DFT results

* a Ga vacancy near the interface of amorphous Al2O3 on β-Ga2O3(-201), 2.3 Å into the β-Ga2O3 from interface 1: hybrid DFT (HSE06) (remark: one site in one model; includes a wider rearrangement of the stack; this method missed its lab check) (+2/+1) charge-state transition level above the valence-band edge of β-Ga2O3 1.24 eV, (+2/-1) charge-state transition level above the valence-band edge of β-Ga2O3 1.42 eV, (+1/-1) charge-state transition level above the valence-band edge of β-Ga2O3 1.52 eV
* Al on Ga's site near the interface of amorphous SiO2 on β-Ga2O3(-201), 2.5 Å inside β-phase Ga2O3 from interface #1: HISS (remark: one site in one model; includes a wider rearrangement of the stack; involves a charge at which the stack's own anions bond to each other; the same calculation in HSE06 missed its lab check) (+2/0) charge-state transition level above the valence-band edge of β-Ga2O3 1.82 eV